Calculated properties

Q: What does r2SCAN + T-matrix and Boltzmann transport give for the point defect Sb_Zn in ZnInGaO4 (R3m) (ordered configuration, +2 charge state, spin moment 1 μ_B, carrier scattering excluded, defect density 1e20 cm⁻³) (remark: this method missed its lab check on dopants that give free carriers; the defect's scattering is probably a little low; leaves out scattering by the defect's spin or reorientation; the real, disordered material conducts heat much less well)?
A: The mean phonon-defect scattering rate (0.5 THz) is 0.58 ns⁻¹, the mean phonon-defect scattering rate (1 THz) is 23 ns⁻¹, the mean phonon-defect scattering rate (1.5 THz) is 340 ns⁻¹, the mean phonon-defect scattering rate (2 THz) is 160 ns⁻¹, the mean phonon-defect scattering rate (3 THz) is 68 ns⁻¹ and the mean phonon-defect scattering rate (4 THz) is 75 ns⁻¹.

Task: estimate the HSE06 (partly with r2SCAN force constants) + T-matrix and Boltzmann transport result for Mo on In's site in bixbyite In2O3 (Ia-3) (C2-symmetric In site, charge +2, 1 unpaired electron, no free-carrier scattering, 1e20 defects/cm³) (remark: the same calculation in r2SCAN missed its lab check on dopants that give free carriers; the defect's scattering is probably a little low; leaves out scattering by the defect's spin or reorientation).
Answer: mean phonon-defect scattering rate (0.5 THz) 0.030 ns⁻¹, mean phonon-defect scattering rate (1 THz) 0.44 ns⁻¹, mean phonon-defect scattering rate (1.5 THz) 2.2 ns⁻¹, mean phonon-defect scattering rate (2 THz) 7.8 ns⁻¹, mean phonon-defect scattering rate (3 THz) 73 ns⁻¹ and mean phonon-defect scattering rate (4 THz) 79 ns⁻¹

Task: estimate the PBEsol (partly with r2SCAN force constants) + T-matrix and Boltzmann transport result for the point defect Na_i in wurtzite ZnO (P63mc) (charge state +1, free-carrier scattering neglected, defect concentration 1 × 10²⁰ cm⁻³) (remark: the same calculation in r2SCAN missed its lab check on dopants that give free carriers; the defect's scattering is probably a little low).
Answer: mean phonon-defect scattering rate (1.5 THz) 3.0 ns⁻¹, mean phonon-defect scattering rate (2 THz) 14 ns⁻¹, mean phonon-defect scattering rate (3 THz) 61 ns⁻¹ and mean phonon-defect scattering rate (4 THz) 85 ns⁻¹

Q: What does HSE06 (partly with r2SCAN force constants) + T-matrix and Boltzmann transport give for the point defect Ba_C in cubic diamond (C) (charge state -2, free-carrier scattering neglected, defect concentration 1 × 10²⁰ cm⁻³) (remark: the same calculation in r2SCAN missed its lab check on dopants that give free carriers; from a small supercell, whose images affect the defect strongly)?
A: The mean phonon-defect scattering rate (4 THz) is 81 ns⁻¹, the mean phonon-defect scattering rate (6 THz) is 140 ns⁻¹, the mean phonon-defect scattering rate (8 THz) is 51 ns⁻¹, the mean phonon-defect scattering rate (12 THz) is 62 ns⁻¹, the mean phonon-defect scattering rate (16 THz) is 130 ns⁻¹ and the mean phonon-defect scattering rate (24 THz) is 170 ns⁻¹.

Task: estimate the PBEsol (partly with r2SCAN force constants) + T-matrix and Boltzmann transport result for the point defect Mn_Ga in α-Ga2O3 (R-3c) (charge state +1, 3 unpaired electrons, free-carrier scattering neglected, defect concentration 1 × 10²⁰ cm⁻³) (remark: the same calculation in r2SCAN missed its lab check on dopants that give free carriers; the defect's scattering is probably a little low; leaves out scattering by the defect's spin or reorientation).
Answer: mean phonon-defect scattering rate (1.5 THz) 0.34 ns⁻¹, mean phonon-defect scattering rate (2 THz) 1.3 ns⁻¹, mean phonon-defect scattering rate (3 THz) 13 ns⁻¹, mean phonon-defect scattering rate (4 THz) 36 ns⁻¹, mean phonon-defect scattering rate (6 THz) 35 ns⁻¹ and mean phonon-defect scattering rate (8 THz) 63 ns⁻¹

Q: What does r2SCAN + T-matrix and Boltzmann transport give for the point defect As_Zn in ZnTe (F-43m) (charge state +1, free-carrier scattering neglected, defect concentration 1 × 10²⁰ cm⁻³) (remark: this method missed its lab check on dopants that give free carriers; the defect's scattering is probably a little low)?
A: The mean phonon-defect scattering rate (0.5 THz) is 0.74 ns⁻¹, the mean phonon-defect scattering rate (1 THz) is 40 ns⁻¹, the mean phonon-defect scattering rate (1.5 THz) is 63 ns⁻¹ and the mean phonon-defect scattering rate (2 THz) is 32 ns⁻¹.